First-principles data

Calculations on HfTiN2 (space group P4/mmm) with Eliashberg theory (on r2SCAN's linear response, with PBEsol's spin-orbit correction) yield a coherence length without defects in r2SCAN, with any correction for spin-orbit coupling of 30 nm, a product of λ and the phonons' mean square energy in r2SCAN, with any correction for spin-orbit coupling of 1096 meV² and a logarithmic mean energy of the phonons that couple in r2SCAN, with any correction for spin-orbit coupling of 22.8 meV.
Calculations on the (31-1) surface of Zr2Ti2N3 (space group C2/m) with r²SCAN yield a work function of 3.0 eV.
With Boltzmann equation in r2SCAN+rVV10, we obtain for trigonal Na2Sn4O9 (space group #165) a share of the lattice thermal conductivity that is tunnelling between modes at 300 K by the Boltzmann equation in r2SCAN of 4.47 %, a ratio of the lattice thermal conductivity in r2SCAN with dispersion forces at 300 K in the best direction to that in the worst of 1.03, a lattice thermal conductivity in r2SCAN with dispersion forces at 300 K in the worst direction of 9.44 W/(m K), a mean width of the phonons, as a share of their frequency, in r2SCAN with dispersion forces at 300 K of 1.6 % and a mean lattice thermal conductivity at 300 K by the Boltzmann equation in r2SCAN of 9.64 W/(m K).
With HSE06, on the structure from r2SCAN, we obtain for CaGd2O4 (space group Pnma) an electronic permittivity of 3.94.
With r²SCAN, we obtain for tetragonal La2Mn3FeSi4 (space group #115) a shear modulus of 73 GPa and a Young's modulus of 174 GPa.
Calculations on rhombohedral BiMgO3 (space group #146) (wavelength: 430, thickness: 2000, diameter: 80, bias: 5, gap: HSE06, bands: semilocal) with a photodiode's simulation (drift-diffusion, with HSE06's gap and AMSET on r2SCAN's bands) yield a photodiode bandwidth of 0.86 GHz, a quantum efficiency at 430 nm of 100 %, a bandwidth-efficiency product of 0.86 GHz and a saturation current density of 105.5 A/cm².
With Meep, on r2SCAN, we obtain for orthorhombic Pt5Cu2Ge (space group #55) a wire-grid extinction ratio at 248 nm of 24.5 dB and a wire-grid transmittance at 248 nm of 44 %.
In experiments on HgO (Pnma), the size of the birefringence is 0.28 (montroydite, at 671 nm, greatest minus least index, Li light) and the refractive index is 2.5 (293 K). Calculations on montroydite (HgO) (space group #62) with r2SCANh, of the electrons alone, at long wavelengths yield a birefringence of 0.447 and a refractive index of 2.240.
With the Bethe-Salpeter equation (on r2SCAN's bands), we obtain for rhombohedral BaZr(BO3)2 (space group #167) a binding energy of the lowest singlet exciton by the Bethe-Salpeter equation of 1.153 eV, a height of the first bright exciton above the lowest singlet of 378 meV, a separation of the lowest singlet from the first that isn't dark of 378 meV, a total oscillator strength of the first bright exciton of 0.23 per nm³, a best-polarised oscillator strength of the first bright exciton of 0.3 per nm³ and a height of the lowest singlet exciton above the lowest triplet of 64.5 meV.
With G0W0 from r2SCAN, we obtain for Ba3Ga3TaSi2O14 (space group P321) a complexity factor of the holes by G0W0 of 1.9, a hole mass by G0W0, in the lightest direction of 1.59 mₑ, a hole mass by G0W0, in the heaviest direction of 17.37 mₑ, an assured complexity factor of the holes by G0W0 of 1.9 and an assured density-of-states mass of the holes by G0W0 of 5.28 mₑ.
Calculations on tetragonal Sc2BC2 (space group #139) with r²SCAN yield a bulk modulus of 148 GPa.
With r2SCAN+rVV10, we obtain for the (101) surface of Ga2GeTe (space group I-42d) (remark: may be polar) a surface energy of 0.8 J/m².